DFT results

Calculations on Cl5 F1 K1 Pd1 Rb2 (Cm) with PET-MAD-S 1.6 (machine-learned potential) yield a heat of formation of -1.75 eV atom⁻¹.
Calculations on gadolinium pyrosilicate (Gd₂Si₂O₇) (C2/m) with r2SCAN meta-GGA yield a heat of formation of -3.43 eV atom⁻¹.
Calculations on V4ZnGeC2 (P-6m2) with DFT (PBEsol) yield a heat of formation of -0.50 eV atom⁻¹.
With HSE06 hybrid DFT, we obtain for Ca3W2O9 (R-3m) a heat of formation of -2.61 eV atom⁻¹.
Calculations on In6 N1 P5 (P3m1) with r2SCAN meta-GGA yield a heat of formation of -0.23 eV atom⁻¹.
With DFT (PBEsol), we obtain for Cd6 Mg1 Se3 Te4 (R3m) a heat of formation of -0.52 eV atom⁻¹.
With RPA@r2SCAN, we obtain for HfAuGa (F-43m) a heat of formation of -0.47 eV atom⁻¹.
Calculations on Ge4 Si1 Sn1 (P3m1) with DFT (PBEsol) yield a heat of formation of 0.06 eV atom⁻¹.
Calculations on Rb4 S1 Se1 (P4/mmm) with SevenNet-0 (machine-learned potential) yield a heat of formation of -1.04 eV atom⁻¹.
With DFT (PBEsol), we obtain for Ca2 Mg4 S5 Te1 (C2/m) a heat of formation of -1.58 eV atom⁻¹.
Calculations on Mg3 Se4 Zn1 (Cm) with r2SCAN meta-GGA yield a heat of formation of -1.30 eV atom⁻¹.
With MACE-MPA-0 (machine-learned potential), we obtain for Co1 Mn1 Rh1 Sn1 (Pmmm) a heat of formation of -0.19 eV atom⁻¹.